Computed values

Compound; Case; Theory; Remark; Absolute IR intensity A per cell (E-field perpendicular to the surface) [km/mol]
alpha-cristobalite SiO₂ (101) surface carrying 4.9 × 10¹⁴ single silanols/cm²; "band of the Si-O stretch of OH bonded to Si (mixed with the motion of the slab's own bonds; one mode per cell) at the reacting site after the step O-H* + SiMe3Cl → O-SiMe2Cl* + CH4, 1.6 nm² cell"; rev-vdW-DF2; "not checked against measurements; the product may have lower forms"; 8.2
Si(001)-(2×1) slab with the remaining surface sites passivated by hydrogen; band of the Ge-H stretch of GeH bonded to Ge and two Si (one mode per cell) at the reacting site after the step SbH3(g) → SbH2* + H* (at the two atoms of one dimer (bare Ge and bare Ge)), 2.4 nm² cell; rev-vdW-DF2; "not checked against measurements; the product may have lower forms"; 20